- Ga₂Re₂YC (P4/mmm, #123), in the unit cell of YMn₂Ga₂C: PBEsol electronic density of states near the Fermi level (within about 0.2 eV) 0.432 states/eV per atom
- TaHf₃O (Pm-3m, #221), uniaxial strain ε = +1.5% along [110]: HISS+SOC atomic volume 17.6 Å^3/atom